Calculated properties

Task: estimate the r²SCAN-D4//ωB97X-D3(BJ) result for the gas-phase reaction Hf(CH3O)3Cp + Si(NH2)4 → Hf(NHSi(NH2)3)(CH3O)2Cp + CH3OH (second reactant: a molecular model of an amino group; surface modeled: silicon nitride) (remark: not checked against measurements; the saddle lies below the separated products; another of the model's groups binds in the highest saddle, which may lie too low).
Answer: activation enthalpy at 298 K (from separated reactants, singlet path) -8.8 kJ/mol

Q: What does ωB97M(2)//PBE0-D3(BJ) give for the gas-phase reaction Hf(nPr)4 → HfH(nPr)3 + propene (remark: not checked against measurements; the saddle lies below the separated products)?
A: The activation enthalpy at 298 K (one step) is 107.7 kJ/mol.

Task: estimate the CCSD(T)//PBE0-D3(BJ) result for the gas-phase reaction SbH2(OMe) → SbH3 + HCHO (remark: not checked against measurements).
Answer: activation enthalpy at 298 K (one step) 243.3 kJ/mol

Q: What does ωB97M(2)//PBE0-D3(BJ) give for the gas-phase reaction SiMe2Cl2 + HF → SiMeFCl2 + CH4 (remark: not checked against measurements; the barrier from the reactants' complex may be much higher)?
A: The activation enthalpy at 298 K (one step, from separated reactants) is 160.3 kJ/mol.

Task: estimate the CCSD(T)//ωB97X-D3(BJ) result for the gas-phase reaction HN(CH3)2 + Si(NH2)4 → NH3 + Si(NH2)3(N(CH3)2) (second reactant: a molecular model of an amino group; surface modeled: silicon nitride) (remark: not checked against measurements; part of the path wasn't followed, so the barrier may be higher).
Answer: activation enthalpy at 298 K (from separated reactants, singlet path) 101.8 kJ/mol

Q: What does ωB97M(2)//PBE0-D3(BJ) give for the gas-phase reaction AlMe2(iBu) → AlHMe2 + Me2C=CH2 (remark: the same calculation in ωB97M-V missed its lab check)?
A: The activation enthalpy at 298 K (one step) is 108.8 kJ/mol.

Q: What does ωB97M-V//ωB97X-D3(BJ) give for the gas-phase reaction HfI4 + Si(NH2)3 → HfI3 + SiI(NH2)3 (second reactant: a molecular model of a K centre, which is a threefold Si with an unpaired electron; surface modeled: silicon nitride) (remark: not checked against measurements; the saddle lies below the separated products; another of the model's groups binds in the highest saddle, which may lie too low; strong spin-orbit coupling is left out)?
A: The activation enthalpy at 298 K (from separated reactants, doublet path) is -98.1 kJ/mol.

Q: What does PBE0-D3(BJ)//ωB97X-D3(BJ) give for the gas-phase reaction Hf(MeCp)2(CH3)2 + Si(NH2)4 → Hf(NHSi(NH2)3)(MeCp)2(CH3) + CH4 (second reactant: a molecular model of an amino group; surface modeled: silicon nitride) (remark: not checked against measurements)?
A: The activation enthalpy at 298 K (from separated reactants, singlet path) is 52.4 kJ/mol.

Task: estimate the PBE0-D3(BJ) result for the gas-phase reaction TiCp2Et2 → TiCp2HEt + C2H4 (remark: not checked against measurements).
Answer: activation enthalpy at 298 K (one step) 132.5 kJ/mol and activation entropy at 298 K and 1 bar (one step) -3 J/(mol K)

Task: estimate the PBE0-D3(BJ) result for the gas-phase reaction Si(NHiPr)(OMe)3 → Si(NH2)(OMe)3 + propene (remark: not checked against measurements).
Answer: activation enthalpy at 298 K (one step) 292.7 kJ/mol and activation entropy at 298 K and 1 bar (one step) -10 J/(mol K)

Q: What does CCSD(T)//PBE0-D3(BJ) give for the gas-phase reaction InCl2(O2CH) → InHCl2 + CO2 (remark: not checked against measurements)?
A: The activation enthalpy at 298 K (one step) is 165.0 kJ/mol.

Task: estimate the PW6B95-D3(BJ)//ωB97X-D3(BJ) result for the gas-phase oxidative addition CoCp(CO) + CH3OH → CoH(CH3O)Cp(CO) (remark: the same calculation in ωB97M-V missed its lab check on activation energies).
Answer: activation enthalpy at 298 K (from separated reactants, singlet path) 105.7 kJ/mol

Q: What does PBE0-D3(BJ) give for the gas-phase reaction Ge(OMe)4 → GeH(OMe)3 + HCHO (remark: not checked against measurements)?
A: The activation enthalpy at 298 K (one step) is 260.7 kJ/mol and the activation entropy at 298 K and 1 bar (one step) is -1 J/(mol K).

Q: What does PBE0-D3(BJ)//ωB97X-D3(BJ) give for gas-phase abstraction from Cu(dmap)2 by atomic H to form Cu(CH3N(CH3)CHCH(CH3)O)(dmap) and H2 (dmap: 1-dimethylamino-2-propoxide) (remark: the same calculation in ωB97M-V missed its lab check on activation energies)?
A: The activation enthalpy at 298 K (from separated reactants, singlet path) is 8.4 kJ/mol.

Task: estimate the r²SCAN-D4//PBE0-D3(BJ) result for the gas-phase reaction Ta(NtBu)(NMe2)3 + H2 → Ta(NtBu)H(NMe2)2 + HNMe2 (remark: not checked against measurements).
Answer: activation enthalpy at 298 K (one step, from separated reactants) 97.2 kJ/mol

Q: What does CCSD(T)//PBE0-D3(BJ) give for the gas-phase reaction ZrCl3(OiPr) → ZrHCl3 + Me2CO (remark: not checked against measurements; the saddle lies below the separated products; a structure keeps a stray imaginary mode)?
A: The activation enthalpy at 298 K (one step) is 193.7 kJ/mol.

Q: What does ωB97M(2)//PBE0-D3(BJ) give for the gas-phase reaction P(NiPr2)3 → P(NHiPr)(NiPr2)2 + propene (remark: not checked against measurements)?
A: The activation enthalpy at 298 K (one step) is 269.3 kJ/mol.

Q: What does ωB97M-V give for the gas-phase reaction W(OtBu)5 → W(OH)(OtBu)4 + Me2C=CH2 (remark: not checked against measurements; the functionals disagree widely)?
A: The activation enthalpy at 298 K (one step) is 164.9 kJ/mol, the Gibbs energy of activation at 298 K and 1 bar (one step) is 164 kJ/mol, the Gibbs energy of activation at 500 K and 1 bar (one step) is 164 kJ/mol, the Gibbs energy of activation at 700 K and 1 bar (one step) is 164 kJ/mol and the activation entropy at 298 K and 1 bar (one step) is 2 J/(mol K).

Q: What does ωB97M-V//ωB97X-D3(BJ) give for the gas-phase reaction CH3CH2SH + Si(NH2)4 → NH3 + Si(NH2)3(SCH2CH3) (second reactant: a molecular model of an amino group; surface modeled: silicon nitride) (remark: not checked against measurements; part of the path wasn't followed, so the barrier may be higher)?
A: The activation enthalpy at 298 K (from separated reactants, singlet path) is 79.3 kJ/mol.

Task: estimate the ωB97M-V//ωB97X-D3(BJ) result for the gas-phase reaction between Al(CH3)3 and CH3 yielding Al(CH2)(CH3)2 and CH4 by abstraction (remark: this method missed its lab check on activation energies).
Answer: activation enthalpy at 298 K (from separated reactants, doublet path) 46.2 kJ/mol

Task: estimate the PBE0-D3(BJ) result for the gas-phase reaction Al(OtBu)3 + H2S → Al(OtBu)2(SH) + tBuOH (remark: not checked against measurements; the saddle lies below the separated products; the reactants first form a complex; the barrier from the reactants' complex may be much higher).
Answer: activation enthalpy at 298 K (one step, from separated reactants) -39.9 kJ/mol and activation entropy at 298 K and 1 bar (one step, from separated reactants) -154 J/(mol K)

Q: What does PBE0-D3(BJ)//ωB97M-V give for the gas-phase reaction RhF3 + NH3 → RhF2(NH2) + HF (remark: not checked against measurements; the saddle lies below the separated products; the reactants first form a complex; the barrier from the reactants' complex may be much higher)?
A: The activation enthalpy at 298 K (one step, from separated reactants) is -65.8 kJ/mol.

Q: What does ωB97M(2)//PBE0-D3(BJ) give for the gas-phase reaction Si5H12 + HF → Si(SiH3)3F + SiH4 (remark: not checked against measurements; the barrier from the reactants' complex may be much higher)?
A: The activation enthalpy at 298 K (one step, from separated reactants) is 169.9 kJ/mol.

Q: What does ωB97M-V//PBE0-D3(BJ) give for the gas-phase reaction Zn(OEt)2 + H2O → Zn(OH)(OEt) + EtOH (remark: not checked against measurements; the saddle lies below the separated products; the reactants first form a complex; the barrier from the reactants' complex may be much higher)?
A: The activation enthalpy at 298 K (one step, from separated reactants) is -23.4 kJ/mol, the Gibbs energy of activation at 298 K and 1 bar (one step, from separated reactants) is 23 kJ/mol, the Gibbs energy of activation at 500 K and 1 bar (one step, from separated reactants) is 55 kJ/mol and the Gibbs energy of activation at 700 K and 1 bar (one step, from separated reactants) is 86 kJ/mol.